Calculated properties

Q: What does HSE06 on r²SCAN geometries give for an O atom (bonded to 2 In, 1 Ga and 1 Zn; 2.53 Å from the defect) at an O vacancy (charge 0; the missing O was bonded to 1 In, 1 Ga and 2 Zn; nearest metals In at 1.5 Å, Ga at 1.8 Å, Zn at 2.2 Å, Zn at 2.7 Å and Ga at 3.5 Å) in a-InGaZnO₄ cooled at a rate of 3 × 10¹² K/s (remark: such values missed their lab check; a learned potential made the glass; includes a lasting rearrangement of the glass)?
A: The C_Q (e²qQ/h) of ¹⁷O is -2.70 MHz.